Ba1 N2 Se2 Sr4 (space group C2/m, No. 12) / HSE06 / bulk modulus B0: 45 GPa
CoAlGe (space group P4/nmm) / PBEsol / bulk modulus B0: 135 GPa
Ta3NbW2 (space group P4/mmm) / HSE06 / bulk modulus B0: 230 GPa
Nb1 O5 V1 (space group Ama2, No. 40) / HSE03 / bulk modulus B0: 62 GPa
TiNi2Al9 (space group P-1) / r2SCAN / bulk modulus B0: 116 GPa
Be1 Mg3 S4 (space group R3̄m, No. 166) / PBEsol / bulk modulus B0: 85 GPa
Ag1 Ba1 Cd2 Si1 (space group I4mm, No. 107) / PET-OMAD-S (machine-learned potential) / bulk modulus B0: 54 GPa
Hf10PbSi (space group C2/m) / PBEsol / bulk modulus B0: 113 GPa
Au6 Cu1 Zn2 (space group P1̄, No. 2) / PBEsol / bulk modulus B0: 158 GPa
Mg2ZrRh4Ge (space group P4/mmm) / PBEsol / bulk modulus B0: 173 GPa
NaAg2GaCl6 (space group R3) / PET-OMat-S (machine-learned potential) / bulk modulus B0: 28 GPa
Cu1 Ir1 Zn1 Zr1 (space group I4̄m2, No. 119) / PBEsol / bulk modulus B0: 175 GPa
In1 Re1 (space group P6/mmm, No. 191) / PBEsol / bulk modulus B0: 168 GPa
Br2 I4 Na2 Pt1 (space group P1̄, No. 2) / HSE06+D3(BJ) / bulk modulus B0: 18 GPa
Al1 Ir1 Ti1 W1 (space group F4̄3m, No. 216) / MACE-MPA-0 (machine-learned potential) / bulk modulus B0: 220 GPa
Ag1 Au2 In1 (space group P4/mmm, No. 123) / PBEsol / bulk modulus B0: 126 GPa